Simulation summary

CH3CH2CH2(ads) on Mo3Si(110) with Si termination by r2SCAN+rVV10//rev-vdW-DF2 (remark: the same calculation in rev-vdW-DF2 missed its lab check) -> E_f (vs. CH4(g), H2(g)) 1.43 eV